Simulation summary

When Cd6ZnS3Te4 (R3m) is calculated with PET-MAD-S 1.6 (machine-learned potential), the polycrystalline shear modulus in the Voigt-Reuss-Hill approximation is 14.54 GPa, the aggregate Young's modulus Y (VRH) is 39.46 GPa, the c<sub>11</sub> is 70.47 GPa, the c<sub>12</sub> is 33.92 GPa, the c<sub>13</sub> is 31.66 GPa and the c<sub>33</sub> is 78.73 GPa. We ran PET-OMat-S (machine-learned potential) on IrNi3Cu2 (P-3m1) and found that its bulk modulus B is 195 GPa. We ran DFT-r2SCAN on Bi1 Cs1 In1 K1 (R3m) (at 2 GPa) and found that its average volume per atom is 39.0 Å^3/atom. When Hg5 Pb2 Se1 Te6 (R3m) is calculated with DFT-PBEsol, the near-Fermi-level density of states (DOS, window half-width ≈ 0.4 eV) is 0.421 states/eV per atom. When CaLa3Pt2Si2 (P-1) is calculated with DFT-HSE06 (remark: doubtful: it includes the strain energy of another functional's geometry), the formation enthalpy is -0.97 eV atom⁻¹. When Co2 Fe7 (P-3m1) is calculated with HSEsol, the calculated bandgap is 0.00 eV. When Ba4 Ge3 O12 Sn1 (P1) (-1% biaxial strain in the (001) plane) is calculated with DFT-HSE06, the a-axis lattice constant is 4.462 Å, the unit cell dimension b is 5.819 Å, the lattice parameter c is 13.36 Å, the crystallographic density D<sub>x</sub> is 5.159 g/cm3, the mean distance to the closest neighbouring atom is 1.945 Å and the shortest Ge–neighbor distance in the first coordination shell is 1.710 Å. We ran PET-OMat-S (machine-learned potential) on Fe3NiN4 (P-43m) and found that its lowest zone-centre optic mode frequency (negative when imaginary) is 108.5 cm^-1.